Computed values

HSE06 on r²SCAN+rVV10 geometries gives a free-standing (112) film of 6 cation layers cut from anatase (I41/amd) TiO2 (with 3 H2O taken up on each face per 29 Å² cell) (remark: not checked against measurements; these methods wrongly put other TiO2 phases below rutile) an energy above the bulk rutile polymorph (P42/mnm) plus free H₂O at 0 K of -232.1 meV per cation and an energy of the parent bulk crystal relative to bulk rutile (P42/mnm) of -91.7 meV per cation.